First-principles data

dimerized Ge(100)-(2×1) with one terminal Ge-H bond per dimer atom, etch step (*Ge)2(*GeH)GeH + HCl(g) → (*Ge)2GeHCl + *GeH2 (HCl breaking the Ge-Ge dimer bond), supercell cross-section 1.28 nm² by HSE06-D3(BJ)//r2SCAN+rVV10 (remark: its k-points omit Γ, so the gap may be too wide) -> calculated pre-reaction bandgap of the thin slab with surface states 1.74 eV, vacuum-referenced highest occupied eigenvalue of the slab prior to the step -5.11 eV, vacuum-aligned LUMO level of the starting slab -3.37 eV, calculated E_g of the thin slab at the TS, surface states included 1.71 eV, calculated E_g of the thin slab with adsorbed products, surface states included 1.86 eV